{"compound": "a free-standing (-111) film of 5 cation layers cut from monoclinic (P21/c) HfO2", "system": "with 6 H2O taken up on each face per 44 Å² cell", "method": "r2SCAN on r2SCAN+rVV10 geometries", "remark": "not checked against measurements", "total energy referenced to the bulk monoclinic (P21/c) crystal and isolated H₂O molecules at T = 0 K [meV per cation]": -243.1}
{"compound": "freestanding (100)-oriented ZrO₂ thin film 6 cation layers thick, cut from the ferroelectric orthorhombic Pca2_1 phase", "system": "polar axis [001], H₂O-covered surfaces (3 H₂O/26 Å² each)", "method": "LDA on r2SCAN+rVV10 geometries", "remark": "not checked against measurements", "total energy referenced to the bulk monoclinic (P21/c) crystal and isolated H₂O molecules at T = 0 K [meV per cation]": -237.7, "E_rel of the parent crystal (reference: bulk monoclinic P21/c) [meV per cation]": 40.1}
{"compound": "freestanding (-111)-oriented monoclinic Hf₀.₅Zr₀.₅O₂ (P21/c) thin film with a thickness of 5 cation layers", "system": "Hf and Zr on alternating planes, each surface covered with 2 H₂O per 44 Å² cell", "method": "LDA on r2SCAN+rVV10 geometries", "remark": "not checked against measurements", "total energy referenced to the bulk monoclinic (P21/c) crystal and isolated H₂O molecules at T = 0 K [meV per cation]": 31.5}